Calculated properties

DFT (PBEsol) predicts that NbCoGe (Pnma) has an atomic volume of 13.7 Å3/atom. DFT (PBEsol) predicts that Ti2Ta2N3 (I4/mmm) has a density of electronic states g(E) within roughly 0.2 eV on either side of the Fermi level of 0.491 states/eV per atom.